Computed values

When In2GePo (space group I-42d) is calculated with r2SCAN+rVV10, the electronic density of states N(EF) with SO coupling is 0.00 per eV per atom.
We ran r2SCAN+rVV10 on NaReBr6 (space group C2/m) and found that its electronic density of states N(EF) with SO coupling is 0.40 per eV per atom.
We ran r2SCAN meta-GGA on ordered Hf0.75Zr0.25Co2 (space group R3m) and found that its electronic density of states N(EF) with SO coupling is 0.47 per eV per atom and its cohesive energy with SOC is 5.32 eV atom⁻¹.
We ran r2SCAN meta-GGA on Ca2Pt8P (space group Amm2) and found that its electronic density of states N(EF) with SO coupling is 0.43 per eV per atom and its cohesive energy with SOC is 5.18 eV atom⁻¹.
We ran r2SCAN meta-GGA on LaPtAuCd2 (space group I4mm) and found that its electronic density of states N(EF) with SO coupling is 0.52 per eV per atom.
When Ti4IrPd (space group P4/mmm) is calculated with r2SCAN meta-GGA, the electronic density of states N(EF) with SO coupling is 0.52 per eV per atom.
When KPbCu2Br6 (space group P1) is calculated with r2SCAN+rVV10, the electronic density of states N(EF) with SO coupling is 0.13 per eV per atom.
When Y3Mg3IrCuGa (space group P-6) is calculated with r2SCAN meta-GGA, the electronic density of states N(EF) with SO coupling is 0.71 per eV per atom.